Task: estimate the r²SCAN result for interstitial Au in GaAl3P4 [P-43m] (an ordered alloy).
Answer: nearest-neighbour Au–P distance, charge state 0 2.29 Å and nearest-neighbour Au–P distance, charge state -1 2.29 Å